In6P4AsSb in P3m1, -2% biaxial strain in the (0001) plane | GGA-PBEsol | strain energy per atom: 8.598 meV/atom | average in-plane stress (tensile positive): -2.554 GPa
Al₄PdSc₅ in P4/mmm | GGA-PBEsol | Hill-averaged shear modulus G_H: 39.97 GPa | Young's modulus E in the Hill approximation: 104.2 GPa | elastic stiffness coefficient c11: 106.7 GPa | elastic stiffness coefficient c12: 84.59 GPa | elastic stiffness coefficient c13: 75.47 GPa | elastic stiffness coefficient c33: 109.3 GPa
Cd₂PbSe₃ in P3m1 | N12 | calculated min. direct gap: 1.093 eV
Zr₂LaNaO₆ in P4/mmm | GGA-PBEsol (remark: doubtful) | conduction-band effective mass: 0.58 m_e